With HSE06 hybrid DFT, we obtain for a complex of a magnesium atom occupying an indium lattice site and a missing indium atom (Mg_In–v_In) in bixbyite diindium trioxide (charge -1, spin 1/2, on the In site with 6 O at a mean 2.18 Å and the In site with 6 O at a mean 2.19 Å, about C1 symmetry, nucleus: In with 6 O at 2.11 to 2.47 Å, 2.47 Å from the atom with the most spin) a quadrupole coupling eQVzz/h of ¹¹⁵In of 290 MHz, a field-gradient asymmetry η of 0.30, a net spin on the atom (in its Voronoi cell) of -0.002 electrons, a net s spin on the atom (in its PAW sphere) of -0.001 electrons and a net p spin on the atom (in its PAW sphere) of -0.001 electrons.

Calculations on a zinc antisite on the gallium site (Zn_Ga) in indium gallium zinc oxide (InGaZnO4) in P2/m (Ga and Zn ordered in rows, charge 0, spin 1/2, about Cs symmetry, nucleus: In with 6 O at 2.15 to 2.25 Å, 3.15 Å from the atom with the most spin) with HSE06 hybrid DFT yield a quadrupole coupling eQVzz/h of ¹¹⁵In of 193 MHz, a field-gradient asymmetry η of 0.50, a net spin on the atom (in its Voronoi cell) of -0.002 electrons, a net s spin on the atom (in its PAW sphere) of -0.001 electrons and a net p spin on the atom (in its PAW sphere) of -0.001 electrons.